Computed values

Task: estimate the DFT-LDA result for a neutral Zn vacancy in rhombohedral ordered Mg0.8Zn0.2O in R-3m, no. 166 (cell size N_atoms = 40).
Answer: net spin moment of the cell 1.981 μB and largest spin moment on one atom 0.233 μB

Task: estimate the DFT (PBE) result for a (100)-oriented film of MnP (around 8 angstroms thick, outermost phosphorus swapped out for tellurium).
Answer: density of states within about 0.2 eV of the Fermi level 0.683 states/eV per atom, spin polarisation near the Fermi level -35.32 % and largest spin moment on one atom 2.795 μB